{"compound": "monolayer of MoS2, then modified (S replaced by 2 O: 5.7 per nm²)", "system": "recoil ejection of Mo from the surface, kick along the outward normal to the Mo atom, which has 3 Mo-S and 3 Mo-O bonds to the surface and lies 3.67 Å below the highest atom, 1.40 nm² cell at 0 K", "method": "r2SCAN molecular dynamics", "remark": "not checked against measurements; it probably has to squeeze past another atom", "threshold recoil energy [eV]": 16.0, "ratio of the threshold recoil energy to the frozen-atom removal energy": 1.21}
{"compound": "uncovered TaC(100) substrate", "system": "recoil ejection of Ta from the surface, kick along the outward normal to the Ta atom, which has 5 Ta-C bonds to the surface and lies 0.18 Å below the highest atom, 0.79 nm² cell at 0 K", "method": "r2SCAN molecular dynamics", "remark": "not checked against measurements", "threshold recoil energy [eV]": 14.3, "ratio of the threshold recoil energy to the frozen-atom removal energy": 1.11}
{"compound": "m-ZrO2(-111) surface, modified from bare by replacing O with 2 Cl (3.0 nm⁻²)", "system": "recoil ejection of Zr from the surface, kick along the outward normal to the Zr atom, which has 4 Zr-O and 2 Zr-Cl bonds to the surface and lies 2.35 Å below the highest atom, 1.33 nm² cell at 0 K", "method": "r2SCAN molecular dynamics", "remark": "not checked against measurements; may be off, as the trajectory didn't conserve energy well; the free atom's calculated spin isn't the real one's; it probably has to squeeze past another atom", "threshold recoil energy (at which the Zr leaves as ZrCl2O) [eV]": 20.2}
{"compound": "initially bare Al(111), then modified (added F: 21.8 per nm²)", "system": "recoil ejection of AlF from the surface, kick along the outward normal to the group AlF as a whole with ligands that it shared with its neighbours, which has 3 Al-Al, 5 Al-F and 1 F-Al bonds to the surface and whose Al lies 1.01 Å below the highest atom, 0.83 nm² cell at 0 K", "method": "r2SCAN molecular dynamics", "remark": "this method missed its lab check on differences between elements' cohesive energies; it passes close to another atom; the threshold for a recoil of one of its atoms alone could be quite different", "threshold recoil energy (at which the Al leaves as AlF3) [eV]": 12.6}
{"compound": "Si(111) with a monolayer of F in on-top sites (one per top-layer Si)", "system": "recoil ejection of Si from the surface, kick along the outward normal to the Si atom, which has 4 Si-Si bonds to the surface and lies 2.36 Å below the highest atom, 1.15 nm² cell at 0 K", "method": "r2SCAN molecular dynamics", "remark": "this method missed its lab check on differences between elements' cohesive energies", "threshold recoil energy [eV]": 12.7, "ratio of the threshold recoil energy to the frozen-atom removal energy": 1.40}
{"compound": "initially bare cubic TaN(100), then modified (added O: 7.8 per nm²)", "system": "recoil ejection of O from the surface, kick along the outward normal to the O atom, which has 2 O-Ta bonds to the surface and is outermost, 0.77 nm² cell at 0 K", "method": "r2SCAN molecular dynamics", "remark": "not checked against measurements; r2SCAN probably overstates the slab's magnetism", "threshold recoil energy [eV]": 10.5, "ratio of the threshold recoil energy to the frozen-atom removal energy": 1.11}